Ga_Ni substitutional defect in amorphous Ni60Nb40, site average by PBEsol on r2SCAN geometries (remark: the same calculation in r2SCAN missed its lab check; a learned potential made the glass; only 2 sites gave a value; sites were chosen for an easy hop of the host's atom) → activation energy of the vacancy hop relative to Ni's own (barrier difference less binding) -0.35 eV
H2SO4-facilitated splitting of the Si–N linkage of Si(OH)3-NHSiH3 (a molecular model of silicon nitride) by water in aqueous media, extra explicit H2O: 3, etchant: 1 mol/L, preassociated, mechanism: associative by LC-ωPBE-D3(BJ)/SMD//B3LYP-D4 (remark: this method missed its lab check) → Gibbs energy of the reactant complex relative to the separated reactants (25 °C) 5.0 kJ/mol
intermediate in the gas-phase ligand-exchange reaction Ir(CH3)F5 + Al(CH3)3 → Ir(CH3)2F4 + Al(CH3)2F, quartet state, no reacting bonds besides the old Ir-F and the new Al-F by PW6B95-D3(BJ)//ωB97X-D3(BJ) (remark: not checked against measurements; strong spin-orbit coupling is left out) → enthalpy at 298 K relative to the separated reactants -298.0 kJ/mol
C (Fd-3m), Ge–N complex (Ge_C–N_C), minimum-energy configuration at every charge state by HSE06 → relaxation volume (charge -1, Fermi level at the valence band top) 12.8 Å³, relaxation volume (charge -1, Fermi level at the conduction band bottom) 11.9 Å³, slope of the formation energy with tensile biaxial strain in the (001) plane (charge -1, Fermi level at the valence band top, minimum over orientations) -778 meV/%, slope of the formation energy with tensile biaxial strain in the (001) plane (charge -1, Fermi level at the valence band top, maximum over orientations) -425 meV/%, slope of the formation energy with tensile strain under uniaxial stress along [110] (charge -1, Fermi level at the valence band top, minimum over orientations) -514 meV/%, slope of the formation energy with tensile strain under uniaxial stress along [110] (charge -1, Fermi level at the valence band top, maximum over orientations) -172 meV/%
bare α-Al2O3 (0001) substrate, F atom (bonded to C; one of 4 alike) of intact adsorbed hexafluoroacetylacetone (enol), coverage 0.73 × 10¹⁴ cm⁻² by HSE06 ΔSCF on r2SCAN+rVV10 geometries (remark: not checked against measurements; at best metastable, as a reacted form is lower; a bond of the surface opens) → core-level F 1s binding-energy shift (relative to F bonded to C in gaseous Hhfac, a weighted mean over 5 such atoms) -0.36 eV
bimolecular surface step Co(tmeda)(CH3)Cl* + H* → Co(tmeda)Cl* + CH4* on Co(0001), tmeda: tetramethylethylenediamine by r2SCAN+rVV10//rev-vdW-DF2 (remark: the same calculation in rev-vdW-DF2 missed its lab check; the barrier may be far too high, as the path may not begin at the reactant's lowest pose; only an estimate, as no saddle converged; further bonds break past the saddle) → activation barrier from the separately adsorbed reactants 1.53 eV
a-In-Ga-O (cation ratio In:Ga = 1:1), O atom (bonded to 1 In and 1 Ga; to 1 In and 2 Ga without the defect; 3.29 Å from the defect) at an O vacancy holding one H (charge +1; as H on metal; the missing O was bonded to 2 In and 1 Ga; nearest metals Ga at 1.7 Å, In at 2.2 Å, In at 2.3 Å, In at 3.6 Å and In at 3.7 Å) by r2SCAN (remark: such values missed their lab check; a learned potential made the glass) → quadrupole coupling C_Q of ¹⁷O 5.94 MHz, field-gradient asymmetry η 0.69
4H-SiC (P63mc) with a substitutional V concentration of 1.3×10²¹/cm³ (2.78% of C lattice sites), ordered neutral dopant array, h-type site with 4 silicon neighbours, undoped r2SCAN cell, mirror (m) site symmetry, no spin-orbit coupling by r2SCAN (remark: not checked against measurements; another form is close in energy, and other methods may prefer it) → calculated mean energy of the second-lowest majority-spin V d level in the gap (above the valence band edge) 1.41 eV, calculated bottom of the second-lowest majority-spin V d level in the gap (above the valence band edge) 0.93 eV, calculated top of the second-lowest majority-spin V d level in the gap (above the valence band edge) 1.60 eV, filling of the second-lowest majority-spin V d level in the gap 100 %, share on V of the second-lowest majority-spin V d level in the gap 67 %
non-crystalline In2O3, In atom (bonded to 5 O; to 6 O without the defect; 2.64 Å from the defect) at an O vacancy (charge +2; the missing O was bonded to 3 In; nearest metals In at 2.2 Å, In at 2.4 Å, In at 2.6 Å, In at 3.0 Å and In at 3.4 Å) by HSE06 on r2SCAN geometries (remark: such values missed their lab check, which had only other elements; a learned potential made the glass; the sign means little, as η is near 1) → quadrupole coupling C_Q of ¹¹⁵In -148 MHz
monoclinic HfO2 (P21/c), Nb on Hf's site next to Sr on Hf's site, in its lowest form at each charge by DD-r2SCAN (remark: not checked against measurements) → transition level above valence band (-1/-2) 4.66 eV, pressure coefficient of the transition level's height above the valence band (-1/-2) 20 meV/GPa, pressure coefficient of the transition level's depth below the conduction band (-1/-2) -12 meV/GPa
HfZrO4 (Pc), substitutional Sr on the Hf site, polar orthorhombic phase, Hf and Zr in alternate (001) planes, charge -1, spin 1/2, about C1 symmetry, nucleus: Zr with 7 O at 2.03 to 2.29 Å, 4.01 Å from the atom with the most spin by DD-PBE0 on HSE06 geometries (remark: this charge is never the stable one; the isotropic part lacks core polarization) → axial ⁹¹Zr hyperfine coupling b (A∥ = a + 2b) -5.38 MHz
SiO2(101) (α-cristobalite, 4.9 single silanols/nm²), band of the O-H stretch of hydrogen-bonded OH bonded to Si (the lower in wavenumber of 2 such; one mode per cell) at the reacting site after the step O-Ru(C5H5)(CO)2* + H2O → O-Ru(OH)(CO)2* + CpH (earlier: RuCpEt(CO)2 binds at O-H and loses Et as C2H6), in-plane cell area of 1.6 nm² by rev-vdW-DF2 (remark: the product may have lower forms) → mean length of the stretching bonds 1.028 Å
product complex of the gas-phase protolysis Ru(Me-amd)2(CO)2 + HI → Ru(Me-amd)I(CO)2 + HMe-amd, singlet; HMe-amd: N,N'-dimethylacetamidine, Me-amd: N,N'-dimethylacetamidinate by ωB97X-D3(BJ) → entropy at 298 K and 1 bar relative to the separated reactants -161.8 J/(mol K), total Hirshfeld charge on the first reactant's atoms 0.22 e
4H-SiC, Mg–P complex (Mg_Si–P_C), on the quasi-cubic site of C and the quasi-cubic site of Si, net spin 2 μB at charge +1 and 1 μB at charge 0 by HSE06 (remark: the spin is unsure; such energies were too low in their lab check) → vertical emission energy if radiative (electron capture at charge +1) 2.31 eV, vertical photoionization energy (electron release from charge 0) 3.06 eV, vertical emission energy if radiative (hole capture at charge 0) 0.08 eV, vertical photoionization energy (hole release from charge +1) 0.83 eV
Hf-O bond breaking by HF2⁻(aq) in HfO2 modeled as a Hf(OH)3-OHf(OH)3 cluster, 1 M etchant, 4 more waters treated explicitly, bond from the metal to the incoming group forms first by LC-ωPBE-D3(BJ)/SMD//B3LYP-D4 (remark: this method missed its lab check; includes the metal's uptake of water; the metal may hold too few waters; forms with a further bridge, which can be much lower, were left out) → Gibbs energy of the product complex relative to the separated reactants (25 °C) -167.5 kJ/mol
clean Ta(110) surface, C atom (in C4H12NSi; bonded to 3 H and N; one of 2 alike) of reacted SiMe2(NMe2)2 (split into C4H12NSi (on Ta), C2H5N (on Ta) and H (on Ta)), coverage 0.81 × 10¹⁴ cm⁻² by r2SCAN+rVV10 (remark: other products may be lower) → shortest bond length C-H 1.09 Å, longest bond length C-H 1.10 Å, bond length C-N 1.48 Å, height above the adsorbate-free surface's top heavy atom 3.3 Å
[Bi(C5H7O2)(OH)(H2O)2]⁺ in aqueous solution, roughly square pyramidal, singlet, ligand bound by 2 carbonyl O; ligand, in any protonation state: acetylacetonate by B3LYP-D4/C-PCM with no outer waters → O-H bond length of the most positive H 0.972 Å, zero-point energy 449.8 kJ/mol, coordination number of Bi 5
interstitial P in amorphous Ru37Ta37N26, optimized from starting points in the largest free-volume pockets, avg. over sites by r2SCAN (remark: this method missed its lab check; a learned potential made the glass; single hops understate the barrier to diffusion) → barrier of the easiest single hop 1.35 eV, solution energy at the easiest hop's saddle (against bulk P) 1.12 eV
h-BN (P63/mmc), B–Mg complex (B_N–Mg_B), at the measured lattice, charge +2, spin 1/2, about Cs symmetry, nucleus: Mg with 3 N at 2.15 to 2.18 Å and 1 B at 2.28 Å, part of the defect, 2.28 Å from the atom with the most spin by DD-PBE0 on HSE06 geometries (remark: the isotropic part lacks core polarization) → isotropic ²⁵Mg hyperfine coupling a -24.7 MHz, axial ²⁵Mg hyperfine coupling b (A∥ = a + 2b) -0.57 MHz
the reaction Hf(N(CH3)2)3(NH2)* + H* → Hf(N(CH3)2)2(NH2)* + HN(CH3)2* on Hf/N-terminated HfN(100) by optB88-vdW//rev-vdW-DF2 (remark: this method puts whole depositions too far uphill) → reaction energy (each species adsorbed separately) 1.24 eV
gas-phase proton-transfer reaction Ti(OH)2Cl2 + H2O → Ti(OH)3Cl + HCl by r2SCAN-D4//ωB97X-D3(BJ) (remark: the same calculation in ωB97M-V missed its lab check on transition metals' reaction enthalpies) → reaction enthalpy at 298 K 22.2 kJ/mol
shorted capacitor of tetragonal (P4mm) PbTiO3 (001) on SrO-ended SrRuO3(001) and under Ag(001), 17 cation layers ending in TiO2, cubic perovskite SrRuO3 and fcc Ag coherently strained to the film, ideal abrupt interfaces, single-domain, P ↓, layers numbered downward from the top by r2SCAN+rVV10 (remark: not checked against measurements; the top electrode is strained by up to 5.0%) → density of states at the Fermi level in cation plane 13 0.11 per eV per cation, density of states at the Fermi level in cation plane 14 0.0028 per eV per cation, density of states at the Fermi level in cation plane 15 0.35 per eV per cation, density of states at the Fermi level in cation plane 16 0.0045 per eV per cation, density of states at the Fermi level in cation plane 17 0.25 per eV per cation
AlN, Zn–vacancy complex (Zn_Al–v_N), charge -1, spin 1/2, about Cs symmetry, nucleus: Al with 3 N at 1.88 to 1.91 Å, with the most spin by r2SCAN on HSE06 geometries (remark: the isotropic part lacks core polarization) → isotropic ²⁷Al hyperfine coupling a 299 MHz, axial ²⁷Al hyperfine coupling b (A∥ = a + 2b) 18.5 MHz
Si–Si bond scission by OH⁻ in water for the silicon model cluster Si(SiH3)(OH)2–SiH3, with 4 extra explicit water molecules and 1 M etchant, via an associative route by DLPNO-CCSD(T)/CBS//B3LYP-D4 plus ωB97M-V/SMD solvation (remark: this method missed its lab check) → Gibbs energy of the reactant complex relative to the separated reactants (25 °C) -21.8 kJ/mol, Gibbs energy of the first transition state relative to the separated reactants (Si-O forms, 25 °C) 38.9 kJ/mol, Gibbs energy of the first intermediate relative to the separated reactants (adduct, 25 °C) 12.7 kJ/mol, Gibbs energy of the second intermediate relative to the separated reactants (with the bond broken and a new group on the center, 25 °C) -12.9 kJ/mol, Gibbs energy of the third transition state relative to the separated reactants (H transfer, 25 °C) -5.1 kJ/mol, Gibbs energy of the product complex relative to the separated reactants (25 °C) -121.7 kJ/mol